Simulation summary

When Bi substituting for Nb in K2NbSnO6 (space group Fm-3m) (1 in 4) is calculated with optB86b-vdW, the density of states within about 0.4 eV of the Fermi energy is 0.515 states/eV per atom. When Ag5Al3 (space group R3m) is calculated with r2SCAN meta-GGA (remark: doubtful), the density of states within about 0.4 eV of the Fermi energy is 0.264 states/eV per atom. We ran HSE06 hybrid DFT on neutral Zr_Ni in Ni2ScZr (space group Fm-3m, #225) (32-atom cell) and found that its density of states within about 0.4 eV of the Fermi energy is 0.643 states/eV per atom. When Br6Rb2V (space group Fm-3m, #225) is calculated with r2SCAN meta-GGA, the density of states within about 0.4 eV of the Fermi energy is 0.452 states/eV per atom, the spin polarization ratio near the Fermi energy is 96.46 % and the maximum local spin moment is 1.204 μB. We ran GGA-PBEsol on Pb substituting for Al in LaYAgAl (space group P4mm) (1 in 8) and found that its density of states within about 0.4 eV of the Fermi energy is 0.731 states/eV per atom. We ran GGA-PBEsol on In_Si in Al4CaIrSi2 (space group P4/mmm, #123) (1 in 8) and found that its density of states within about 0.4 eV of the Fermi energy is 0.236 states/eV per atom. We ran GAM on Na substituting for Hf in Hf2Ti2Al3 (space group Cmmm) (1 in 8) and found that its density of states within about 0.4 eV of the Fermi energy is 0.693 states/eV per atom. When Sc substituting for Ir in NbIr (space group P4/mmm) (1 in 16) is calculated with r2SCAN meta-GGA, the density of states within about 0.4 eV of the Fermi energy is 0.719 states/eV per atom.